Calculated properties

At the r2SCAN+rVV10 level, C₁₂H₁₀CoN₈ (P1̄, #2) shows an electrons per atom (filled shells, Co 3d) of 7.3, a band centre from the valence band top (filled shells, Co 3d) of -2.01 eV, an electrons per atom (filled shells, C 2p) of 2.6, a band centre from the valence band top (filled shells, C 2p) of -5.65 eV, an electrons per atom (filled shells, N 2p) of 3.3 and a band centre from the valence band top (filled shells, N 2p) of -5.32 eV. According to r2SCAN+rVV10, Ba7Bi3O2 (I4/mmm) has an electrons per atom (filled shells, O 2p) of 5.3 and a band centre from the Fermi level (filled shells, O 2p) of -4.35 eV.